| Formula | Case | Method | Remark | Molecular adsorption energy (negative if bound) [eV] |
|---|---|---|---|---|
| a-HfO<sub>2</sub> (6.7 OH/nm²) | tetrakis(dimethylamido)hafnium adsorbed on a full inhibitor layer of 1,2,4-triazole (bound by triazole + OH* → C2H2N3* + H2O; 4.2 per nm²), less one molecule per cell,, lateral cell area: 1.19 nm² | HSE06-D3(BJ)//r²SCAN+rVV10 | not checked against measurements; one patch of a glass that a learned potential made | -1.22 |